Computed values

With HSE06 on r2SCAN geometries, we obtain for an O atom (bonded to 3 In and 1 Ga at 1.97 to 2.34 Å) in amorphous InGaZnO4 of low density (5.53 g/cm³) (defect-free, quenched sample 5) (remark: such values missed their lab check; a learned potential made the glass) a ¹⁷O QCC (C_Q) of 2.28 MHz.
With HSE06, we obtain for the Nᵢ defect in 4H-silicon carbide (4H polytype, charge 0, spin 1/2, about Cs symmetry, nucleus: C with 4 Si at 1.85 to 1.90 Å, 2.78 Å from the atom with the most spin, mean of 4 alike) a smallest-magnitude principal component of the carbon-13 HFC tensor of 14.1 MHz, a principal ¹³C hyperfine coupling constant of intermediate magnitude of 14.3 MHz, a ¹³C hyperfine principal value A_zz (largest in magnitude) of 22.2 MHz and a core spin-polarisation contribution to the ¹³C Fermi contact term of -2.16 MHz.
With CCSD(T)//ωB97X-D3(BJ), we obtain for the gas-phase dissociation SnH2Ph → SnHPh + H (remark: not checked against measurements) a bond cleavage energy at 0 K of 1.89 eV.
Calculations on interstitial H in non-crystalline In-Ga oxide of metal ratio In:Ga = 1:1 with HISS (remark: a learned potential made the glass; not checked against measurements) yield a standard deviation over sites of the (+1/-1) transition level (only hydride configurations counted for charge -1) of 0.18 eV.
With r2SCAN ΔSCF on r2SCAN+rVV10 geometries, we obtain for a C atom (in C14H17Ru; bonded to 3 C and Ru; C-C 1.44 to 1.50 Å, C-Ru 2.18 Å) of the adsorbed product of the step Ru(EtCp)2 → C14H17Ru* + H* (Ru(EtCp)2 dissociates at a C-H bond of an ethyl's CH3) on clean Ru(0001) surface (coverage 0.99 × 10¹⁴ cm⁻²) (remark: its lab check passed, but had no case like this; the product may have lower forms) a C 1s core-level binding energy (CLBE, Fermi-level reference, aligned to one measured peak) of 285.36 eV.
Calculations on an O atom (bonded to 2 In and 1 Ga; 2.52 Å from the defect) at interstitial H (charge -1; as H on metal; nearest metals In at 1.7 Å, In at 2.1 Å, Zn at 2.9 Å, Ga at 3.0 Å and In at 3.1 Å) in amorphous mixed oxide of indium, gallium and zinc in the atomic proportions 4:2:3 with r²SCAN (remark: such values missed their lab check; a learned potential made the glass; usually not the lowest form at this charge) yield a ¹⁷O QCC (C_Q) of 4.24 MHz and a η_Q of 0.48.
Calculations on a Si atom (bonded to H and 3 Cl, and to O and Ir of the surface) of intact adsorbed SiHCl3 on (2×2)-O_fcc/Ir(111) at θ_O = 0.25 (coverage 0.98 × 10¹⁴ cm⁻²) with PBEsol ΔSCF on r2SCAN+rVV10 geometries (remark: not checked against measurements; partly dissociated, with a bond stretched by over 18%; at best metastable, as a reacted form is lower) yield a work-function-corrected Si 2p3/2 binding-energy shift (φ of the adsorbate-free surface added) relative to Si coordinated by H and 3 Cl in the free SiHCl₃ molecule of -2.63 eV.
With r2SCAN+rVV10, we obtain for the reaction [C5H7O2]* + RuO4 → [C5H7O2]O2RuO2* at a full inhibitor layer of acetylacetone (enol) (bound by Hacac + NH2* → C5H7O2* + NH3; 3.4 per nm²), less one molecule per cell, on amorphous Si₃N₄ with 4.3 NH₂ and 4.3 NH per 100 Å² of surface (in-plane cell area 1.16 nm²) (remark: not checked against measurements; an unconfirmed saddle; its edge-sharing tetrahedra may be unusually reactive; one patch of a glass that a learned potential made; the slab has a lower form) an E_TS relative to the separated reactants of -0.27 eV and an activation energy from the adsorbed state of 0.35 eV.
Calculations on a surface O atom (bonded to Si, and to In of the adsorbate; accepting an H bond from O; 0.4 Å below the adsorbate-free surface's top heavy atom) beside the adsorbed product of the step O-H* + InMe3 → O-InMe2* + CH4 on silanol-terminated SiO₂ (α-cristobalite, (101) face) with 4.9 single ≡Si–OH sites per nm² (coverage 0.61 × 10¹⁴ cm⁻²) with r2SCAN on r2SCAN+rVV10 geometries (remark: the product may have lower forms) yield a net Bader charge of the oxygen atom in the ground state of -1.52 e and a Bader charge on O in the core-hole state, including the charge of the hole of -0.86 e.
Calculations on gaseous Nb(SH) (name: (sulfanyl)niobium) with binary-encounter-Bethe (BEB) theory on Hartree-Fock orbitals with an ωB97M-V threshold (remark: not checked against measurements; Hartree-Fock's electronic state may differ from DFT's) yield a Maxwellian electron-impact ionization rate coefficient at T_e = 2 eV of 1.2e-15 m³/s, a Maxwellian electron-impact ionization rate coefficient at T_e = 3 eV of 6.4e-15 m³/s, a Maxwellian electron-impact ionization rate coefficient at T_e = 5 eV of 2.9e-14 m³/s and a Maxwellian electron-impact ionization rate coefficient at T_e = 10 eV of 1.1e-13 m³/s.
With optB88-vdW//rev-vdW-DF2, we obtain for the RuH₂(PF₃)₄* → RuH₂(PF₃)₃* + PF₃* step on ruthenium/silicon-terminated CsCl-type RuSi(110) (remark: this method puts whole depositions too far uphill) a reaction energy E_rxn, non-interacting separate adsorbates of -2.11 eV.
Calculations on the reaction [C4H9O3P]H* + HfCp(NMe2)3 → [C4H9O3P]Hf(C5H5)(NMe2)2* + HNMe2 (HfCp(NMe2)3 = (cyclopentadienyl)tris(dimethylamido)hafnium) at a full inhibitor layer of butylphosphonic acid (bound by BuPO3H2 → PC4H10O3* + ½ H2; 5.4 per nm²), less one molecule per cell, on clean Cu(111) surface (10 Pa gas pressure, 1.48 nm² cell) with transition-state theory on r2SCAN+rVV10 (remark: not checked against measurements; the reference layer relaxed to a lower form; the separated products may be too high; with estimated vibrations) yield an E_a,des of the gaseous product at 250 °C (Arrhenius) of 0.17 eV, a log10 A (s⁻¹) for desorption of the gaseous product at 250 °C of 14.6 and a log10 of the rate coefficient for desorption of the gaseous product in s⁻¹ at 250 °C of 12.9.
With r2SCAN on r2SCAN+rVV10 geometries, we obtain for a Cl atom (bonded to 3 Mo of the surface) of reacted SiH2Cl2 (split into ClH2Si (on O) and Cl (on Mo)) on O(2×1)/Mo(110) with threefold-hollow adsorption at θ_O = 0.5 (coverage 0.89 × 10¹⁴ cm⁻²) (remark: other products may be lower) a net Bader charge of the chlorine atom in the ground state of -0.57 e, a Bader charge on Cl in the core-hole state, including the charge of the hole of -0.05 e and a change in adsorbate Bader electron population from the ground state to the core-hole state (overestimates electron transfer) of 0.49.
Calculations on gaseous ZrCpF⁻ (quartet, anion of: (cyclopentadienyl)fluorozirconium) with ωB97X-D3(BJ) (remark: a ground state's spin is unsure) yield a minimum center–ligand bond length r(Zr–C) of 2.433 Å, a longest centre–ligand distance r_max(Zr–C) of 2.514 Å, a distance between Zr and F of 2.006 Å and a ∠(Cp_cent–Zr–F) of 161 degrees.
With RPBE on r2SCAN geometries, we obtain for W at an Ta site in a-Ir₄₅Ta₅₅ (site-averaged) (remark: not checked against measurements; a learned potential made the glass; only 2 sites gave a value) a substitutional defect formation energy (bulk W and bulk Ta reservoirs) of 0.29 eV.
Calculations on gaseous Zr(NMe2)⁺ (triplet, rearranged, cation of: (dimethylamido)zirconium) with B2GP-PLYP-D3(BJ)//ωB97X-D3(BJ) (remark: the singlet is spin-contaminated, so the true gap is probably about twice this) yield a triplet-to-singlet electronic energy change of 0.21 eV.